Simulation summary

Q: What does r2SCAN+SOC give for substitutional Sn on the Bi site (SnBi) in BiAg₄Sb (space group F4̄3m) (1 out of 4) (remark: doubtful)?
A: The density of states within about 0.4 eV of the Fermi level is 0.372 states/eV per atom.

Q: What does r2SCAN give for a neutral N-site vacancy (VN) in Hf₂CN (space group R3m) (28-site supercell)?
A: The density of states within about 0.4 eV of the Fermi level is 0.370 states/eV per atom.

Q: What does r2SCAN give for a neutral Ti-site vacancy (VTi) in TaTi₃N (space group Pm3̄m) (40-site supercell)?
A: The density of states within about 0.4 eV of the Fermi level is 0.708 states/eV per atom.

Task: estimate the r2SCAN result for Sc4PtPd2Zn (space group R-3m).
Answer: density of states within about 0.4 eV of the Fermi level 0.658 states/eV per atom